Computed values

gaseous WOI, name: iodooxotungsten; ωB97M-V//ωB97X-D3(BJ) (remark: a ground state's spin is unsure); W 6s character of the excess-electron orbital in the relaxed anion 61 %; W 5d character of the excess-electron orbital in the relaxed anion 28 %; O 2p character of the excess-electron orbital in the relaxed anion 4 %; proportion of the additional electron's orbital in the relaxed negative ion not described by the free atoms' occupied shells 4 %; root-mean-square (RMS) radius of the orbital occupied by the extra electron in the geometry-optimized anion 2.0 Å
gaseous W(PF3)3, name: tris(trifluorophosphine)tungsten; ωB97M-V//ωB97X-D3(BJ); W 6s character of the excess-electron orbital in the relaxed anion 48 %; W 5d character of the excess-electron orbital in the relaxed anion 14 %; P 3s character of the excess-electron orbital in the relaxed anion 9 %; P 3p character of the excess-electron orbital in the relaxed anion 9 %; proportion of the additional electron's orbital in the relaxed negative ion not described by the free atoms' occupied shells 17 %; root-mean-square (RMS) radius of the orbital occupied by the extra electron in the geometry-optimized anion 2.0 Å
gaseous W(OH), name: hydroxotungsten; ωB97M-V//ωB97X-D3(BJ); W 6s character of the excess-electron orbital in the relaxed anion 81 %; W 5d character of the excess-electron orbital in the relaxed anion 6 %; proportion of the additional electron's orbital in the relaxed negative ion not described by the free atoms' occupied shells 12 %; root-mean-square (RMS) radius of the orbital occupied by the extra electron in the geometry-optimized anion 2.4 Å
gaseous WMe, name: methyltungsten; ωB97M-V//ωB97X-D3(BJ); W 6s character of the excess-electron orbital in the relaxed anion 71 %; W 5d character of the excess-electron orbital in the relaxed anion 8 %; proportion of the additional electron's orbital in the relaxed negative ion not described by the free atoms' occupied shells 17 %; root-mean-square (RMS) radius of the orbital occupied by the extra electron in the geometry-optimized anion 2.6 Å
gaseous WH, name: tungsten monohydride; ωB97M-V//ωB97X-D3(BJ); W 6s character of the excess-electron orbital in the relaxed anion 64 %; H 1s character of the excess-electron orbital in the relaxed anion 8 %; W 5d character of the excess-electron orbital in the relaxed anion 6 %; proportion of the additional electron's orbital in the relaxed negative ion not described by the free atoms' occupied shells 21 %; root-mean-square (RMS) radius of the orbital occupied by the extra electron in the geometry-optimized anion 2.6 Å
gaseous WCl(NH2), name: amidochlorotungsten; ωB97M-V//ωB97X-D3(BJ); W 6s character of the excess-electron orbital in the relaxed anion 62 %; W 5d character of the excess-electron orbital in the relaxed anion 32 %; proportion of the additional electron's orbital in the relaxed negative ion not described by the free atoms' occupied shells 6 %; root-mean-square (RMS) radius of the orbital occupied by the extra electron in the geometry-optimized anion 2.1 Å
gaseous WCp, name: (cyclopentadienyl)tungsten; ωB97M-V//ωB97X-D3(BJ) (remark: a ground state's spin is unsure); W 6s character of the excess-electron orbital in the relaxed anion 71 %; W 5d character of the excess-electron orbital in the relaxed anion 14 %; proportion of the additional electron's orbital in the relaxed negative ion not described by the free atoms' occupied shells 12 %; root-mean-square (RMS) radius of the orbital occupied by the extra electron in the geometry-optimized anion 2.3 Å